First-principles data

beta-Ga2O3 in C2/m, interstitial N, net spin 1 μB at charge 0 and 0 μB at charge -1, in a metastable form at charge -1
functional: DD-r2SCAN
remark: such values missed their lab check
E_rel (q = 0, from the q = -1 geometry): 1.42 eV
HR factor, q = 0, starting at the q = -1 geometry: 42
1D effective phonon energy ħΩ, charge 0, 0/-1 CCD: 29 meV
E_rel (q = -1, from the q = 0 geometry): 1.47 eV
HR factor, q = -1, starting at the q = 0 geometry: 38
1D effective phonon energy ħΩ, charge -1, 0/-1 CCD: 34 meV

monoclinic ZrO2 in P21/c, No. 14, zirconium-site germanium (GeZr), total spin moment of 0 μB in the 0 charge state and 1 μB in the -1 charge state
functional: HISS
remark: one charge is never the lowest (negative U); from an extrapolated curve; such values missed their lab check
E_rel (q = -1, from the q = 0 geometry): 2.07 eV
HR factor, q = -1, starting at the q = 0 geometry: 63

beta-Si3N4 in P63/m, interstitial C, net spin 1 μB at charge +1 and 2 μB at charge 0, in a metastable form at charge +1
functional: DD-r2SCAN
remark: from an extrapolated curve; such values missed their lab check
E_rel (q = +1, from the q = 0 geometry): 1.91 eV

zinc-blende SiGe in F-43m, No. 216, complex of silicon-site carbon and a silicon-site vacancy (CSi–VSi), ordered-alloy cell, N↑ − N↓ equivalent to 1 μB with defect charge +1 and 0 μB with defect charge 0
functional: HISS
remark: the same atoms are lower as another defect; the spin is unsure; may be a broken-symmetry spin state; such values missed their lab check
E_rel (q = +1, from the q = 0 geometry): 0.10 eV
HR factor, q = +1, starting at the q = 0 geometry: 6.5
1D effective phonon energy ħΩ, charge +1, +1/0 CCD: 15 meV
E_rel (q = 0, from the q = +1 geometry): 0.10 eV
HR factor, q = 0, starting at the q = +1 geometry: 6.8
1D effective phonon energy ħΩ, charge 0, +1/0 CCD: 15 meV

4H-SiC in P63mc, No. 186, silicon-site manganese (MnSi), Si_h site, net magnetic moment 2 μB when the charge is +1 and 3 μB when it is 0
functional: DD-r2SCAN
remark: such values missed their lab check
E_rel (q = +1, from the q = 0 geometry): 0.35 eV
HR factor, q = +1, starting at the q = 0 geometry: 5.1
1D effective phonon energy ħΩ, charge +1, +1/0 CCD: 61 meV
E_rel (q = 0, from the q = +1 geometry): 0.40 eV
HR factor, q = 0, starting at the q = +1 geometry: 5.5
1D effective phonon energy ħΩ, charge 0, +1/0 CCD: 64 meV

wurtzite GaN in P63mc, Li on Ga's site, net spin 3 μB at charge +1 and 2 μB at charge 0
functional: HSE06
remark: the same atoms are lower as another defect; the spin is unsure; from an extrapolated curve; such values missed their lab check
E_rel (q = +1, from the q = 0 geometry): 0.46 eV
HR factor, q = +1, starting at the q = 0 geometry: 11

alpha-Al2O3 in R-3c, interstitial Rh, net spin 0 μB at charge +3 and 1 μB at charge +2, in a metastable form at charge +3
functional: HISS
remark: such values missed their lab check
E_rel (q = +3, from the q = +2 geometry): 1.72 eV
HR factor, q = +3, starting at the q = +2 geometry: 21
1D effective phonon energy ħΩ, charge +3, +3/+2 CCD: 76 meV
E_rel (q = +2, from the q = +3 geometry): 1.82 eV
HR factor, q = +2, starting at the q = +3 geometry: 23
1D effective phonon energy ħΩ, charge +2, +3/+2 CCD: 72 meV

diamond cubic Si in Fd-3m, Pt on Si's site, net spin 0 μB at charge 0 and 1 μB at charge -1
functional: HISS
remark: the spin is unsure; such values missed their lab check
E_rel (q = 0, from the q = -1 geometry): 0.15 eV
HR factor, q = 0, starting at the q = -1 geometry: 7.5
1D effective phonon energy ħΩ, charge 0, 0/-1 CCD: 20 meV
E_rel (q = -1, from the q = 0 geometry): 0.16 eV
HR factor, q = -1, starting at the q = 0 geometry: 11
1D effective phonon energy ħΩ, charge -1, 0/-1 CCD: 15 meV